1. oxidative addition step Rh(acac)(CO) (g) + HF (g) → RhH(acac)F(CO) (g), acac: acetylacetonate: ωB97X-D3(BJ) (remark: a species has a lower, rearranged form) F–H distance in the product (broken bond) 2.54 Å, product Mayer bond order for the broken fluorine–hydrogen bond 0.00, distance between the newly bonded Rh and F atoms in the product 1.93 Å, Mayer bond index for the Rh-F bond formed in the product 0.75, distance between the newly bonded Rh and H atoms in the product 1.49 Å, Mayer bond index for the Rh-H bond formed in the product 0.99